Computed values

| crystal | space group | functional | remark | net spin moment [μB per atom] |
|---|---|---|---|---|
| Sc8As3Se4 | C2/m | DFT-r2SCAN | - | 0.00 |
| Mn2Ag3 | P4/m, tetragonal | DFT-r2SCAN | - | 0.00 |
| ZnInON | P3m1, trigonal | r2SCAN+rVV10 | - | 0.00 |
| Ta3Al3C | Fd-3m, cubic | DFT-r2SCAN | - | 0.00 |
| Cs2Pd2Hg | R-3m, rhombohedral | r2SCAN+rVV10 | the magnetic order is undecided | 0.06 |
| InGeTe3 | P-31m, trigonal | HSE06+D3 | - | 0.00 |
| BaPd3Bi2 | C2/m | DFT-r2SCAN | - | 0.00 |
| CuGa15Si16O48 | P31m, trigonal | DFT-r2SCAN | - | 0.00 |
| GaIrO4 | I41md, tetragonal | DFT-r2SCAN | - | 0.00 |
| CdInPS | R3m, rhombohedral | HSE06+D3 | - | 0.00 |
| Cu3MgFe2O8 | R-3m, rhombohedral | r2SCAN+U+rVV10 | - | 0.36 |
| ZnBeTe2 | Pna21, orthorhombic | r2SCAN+rVV10 | - | 0.00 |
| KLaMo2O8 | C2/m | r2SCAN+rVV10 | - | 0.00 |
| Ca2Ag5 | Ibam, orthorhombic | DFT-r2SCAN | - | 0.00 |
| CdZn4Te4S | I-4, tetragonal | DFT-r2SCAN | - | 0.00 |
| Fe7Al | P4/mmm, tetragonal | DFT-r2SCAN | - | 2.30 |